Task: estimate the r²SCAN+rVV10 on rev-vdW-DF2 geometries result for an ordered monolayer of the phosphonic acid C6H6F9O3P (R-PO(OH)2 → RPO3H* + H*, R = 1H,1H,2H,2H-perfluorohexyl, H* on a surface anion) on bare monoclinic WO3(001) (1.84 molecules per nm², 1 per cell) (remark: this kind of calculation missed its lab check; such changes were mostly too negative; protons moved, so the layer isn't quite the equation's product).
Answer: change in work function after coating, taken as the vacuum-level step with band bending neglected -0.49 eV

Q: What does BEEF-vdW on rev-vdW-DF2 geometries give for an ordered monolayer of the phosphonic acid C6H2F5O3P (R-PO(OH)2 → RPO3H* + ½ H2, R = pentafluorophenyl) on clean Ag(111) (coverage 3.97 molecules nm⁻², 2 per surface cell) (remark: this kind of calculation missed its lab check; such changes were mostly too negative)?
A: The work-function modification Δϕ due to the coating is 1.09 eV.

Q: What does BEEF-vdW on rev-vdW-DF2 geometries give for an ordered monolayer of the thiol C11H24S (R-SH → RS* + ½ H2, R = undecyl) on clean Ni(111) (coverage 3.85 molecules nm⁻², 1 per surface cell) (remark: this kind of calculation missed its lab check; such changes were mostly too negative)?
A: The work-function modification Δϕ due to the coating is -1.70 eV.

Q: What does optB88-vdW on rev-vdW-DF2 geometries give for an ordered monolayer of the phosphonic acid C11H26NO3P (R-PO(OH)2 → RPO3H* + ½ H2, R = 11-aminoundecyl) on clean Rh(111) (coverage 4.6 molecules nm⁻², 2 per surface cell) (remark: this kind of calculation missed its lab check; such changes were mostly too negative; noisy by about 0.05 eV)?
A: The work-function modification Δϕ due to the coating is -1.58 eV.

Task: estimate the BEEF-vdW on rev-vdW-DF2 geometries result for an ordered monolayer of the phosphonic acid C12H11O3P (R-PO(OH)2 → RPO3H* + ½ H2, R = biphenyl-4-yl) on clean Ir(111) (coverage 3.93 molecules nm⁻², 2 per surface cell) (remark: this kind of calculation missed its lab check; such changes were mostly too negative).
Answer: work-function modification Δϕ due to the coating -1.98 eV

Q: What does r²SCAN+rVV10 on rev-vdW-DF2 geometries give for an ordered monolayer of the thiol C6H6S (R-SH → RS* + H*, R = phenyl, H* on a surface anion) on bare MgO(100) (3.79 molecules per nm², 2 per cell) (remark: this kind of calculation missed its lab check; such changes were mostly too negative; protons moved, so the layer isn't quite the equation's product)?
A: The change in work function after coating, taken as the vacuum-level step with band bending neglected is 0.78 eV.